crystal  space group  case  method  remark  mean dopant-site bond length (CN = 3) [angstrom]
Ga8TeSe7  P1  Cl substituting for Se (site 3 of 7), 1 in 14  r2SCAN+D3(BJ)  doubtful: the cells may differ in a second way, such as a distortion that only some of them made, so their differences needn't come from the stated change  2.739